Calculated properties

According to DFT-r2SCAN, half-Heusler PdMnSb has a ΔE for the lowest-energy site swap of two unlike atoms of 1.71 eV.
According to r2SCAN+rVV10, AgHg2GaS4 in I-42m has a ΔE for the lowest-energy site swap of two unlike atoms of 0.21 eV.
At the DFT-r2SCAN level, ordered CdSiAs1.5P0.5 in C2 shows a ΔE for the lowest-energy site swap of two unlike atoms of 1.75 eV.
At the DFT-r2SCAN level, ordered MgSiAs1.5P0.5 in C2 shows a ΔE for the lowest-energy site swap of two unlike atoms of 1.68 eV.
At the DFT-r2SCAN level, AcNaS2 in I4_1/amd shows a ΔE for the lowest-energy site swap of two unlike atoms of 0.72 eV.
At the DFT-r2SCAN level, CuAlSeS in I212121 shows a ΔE for the lowest-energy site swap of two unlike atoms of 1.33 eV.
According to DFT-r2SCAN, ordered FeGa0.2Al0.8 in P4/mmm has a ΔE for the lowest-energy site swap of two unlike atoms of -0.09 eV.
At the DFT-HSE06 level, ordered CuIn0.5Ga0.5S2 in I-42m shows a ΔE for the lowest-energy site swap of two unlike atoms of 0.16 eV.
At the DFT-r2SCAN level, TaWN in P4/nmm shows a ΔE for the lowest-energy site swap of two unlike atoms of 1.83 eV.
At the DFT-HSE06 level, CuYSrS3 in Pnma (elements: metals) shows a ΔE for the lowest-energy site swap of two unlike atoms of 1.48 eV.
At the r2SCAN+rVV10 level, GaZnAgS3 in I-42d (elements: metals) shows a ΔE for the lowest-energy site swap of two unlike atoms of 0.13 eV.
At the DFT-r2SCAN level, monoclinic Cu2GeS3 shows a ΔE for the lowest-energy site swap of two unlike atoms of 1.61 eV.
At the r2SCAN+rVV10 level, Pd2BiSbS2 in P2_1 (elements: metals) shows a ΔE for the lowest-energy site swap of two unlike atoms of -0.09 eV.
At the DFT-HSE06 level, ordered Mg0.25Zn0.75Te in I-42m shows a ΔE for the lowest-energy site swap of two unlike atoms of -0.02 eV.
According to DFT-r2SCAN, Al5Co6Mn in Cmmm has a ΔE for the lowest-energy site swap of two unlike atoms of 0.10 eV.
At the DFT-r2SCAN level, Sn2Ga3Fe5 in Cmcm shows a ΔE for the lowest-energy site swap of two unlike atoms of -0.20 eV.
According to DFT-r2SCAN, WMn2B4 in Immm has a ΔE for the lowest-energy site swap of two unlike atoms of 0.51 eV.
At the DFT-r2SCAN level, GaMg2CuS4 in I-42m shows a ΔE for the lowest-energy site swap of two unlike atoms of 0.27 eV.
At the DFT-r2SCAN level, GaTlTe2 in I4/mcm shows a ΔE for the lowest-energy site swap of two unlike atoms of 1.66 eV.
According to DFT-r2SCAN, Nb5Ge4 in Pnma has a ΔE for the lowest-energy site swap of two unlike atoms of 3.04 eV.
At the DFT-r2SCAN level, NiPd2 in I4/mmm shows a ΔE for the lowest-energy site swap of two unlike atoms of 0.39 eV.
At the DFT-r2SCAN level, AlPt4Fe3 in P4/mmm (elements: metals) shows a ΔE for the lowest-energy site swap of two unlike atoms of -0.35 eV.
At the DFT-r2SCAN level, Pd7Fe5 in P4/mmm (elements: metals) shows a ΔE for the lowest-energy site swap of two unlike atoms of 0.17 eV.
According to DFT-r2SCAN, Hf3MgN4 in Pm-3m has a ΔE for the lowest-energy site swap of two unlike atoms of 0.73 eV.
According to DFT-r2SCAN, Pt2Mg13 in P-1 has a ΔE for the lowest-energy site swap of two unlike atoms of 0.89 eV.
At the DFT-r2SCAN level, Sc2GaTe in Cmcm shows a ΔE for the lowest-energy site swap of two unlike atoms of 1.26 eV.
According to DFT-r2SCAN, Co3FeMn4 in Immm has a ΔE for the lowest-energy site swap of two unlike atoms of 0.13 eV.
According to DFT-r2SCAN, PdCo in Cmcm has a ΔE for the lowest-energy site swap of two unlike atoms of 0.16 eV.
According to r2SCAN+rVV10, SnCu2BaS4 in P3_121 (elements: metals) (remark: another defect is cheaper) has a ΔE for the lowest-energy site swap of two unlike atoms of 1.78 eV.
According to r2SCAN+U, pyrophanite (TiMnO3) has a ΔE for the lowest-energy site swap of two unlike atoms of 1.40 eV.
According to DFT-HSE06, TlAs3O8 in C2/c (elements: metals) has a ΔE for the lowest-energy site swap of two unlike atoms of 3.92 eV.
According to r2SCAN+rVV10, GaCdSbTe in R3m (elements: metals) has a ΔE for the lowest-energy site swap of two unlike atoms of 0.38 eV.